{"formula": "C8H6N2O2S4", "sg": "P-1", "case": "at 1.5 gigapascals", "xc": "r2SCAN+D3(BJ)", "effective mass of electrons [m_e]": 0.79}
{"formula": "Al2 Mo5", "sg": "C2/m", "xc": "DFT (r2SCAN)", "average DOS within approximately ±0.2 eV of the Fermi level [states/eV per atom]": 0.675}